First-principles data

crystal  case  method  remark  on-site force constant of Zr along the softest direction [eV/Å²]  intermediate principal on-site spring constant k_mid of zirconium [eV/Å²]  largest eigenvalue of the on-site force-constant matrix of Zr [eV/Å²]
alpha-Al2O3  Zr_Al defect, electrically neutral, paramagnetic with 1 unpaired e⁻  PBEsol  sensitive to a small gap between the defect's levels  21.6  29.7  32.2